First-principles data

According to MACE-MPA-0 (machine-learned potential), tetragonal Fe6PtNi (P4/mmm) has a volume of 12.5 Å³/atom.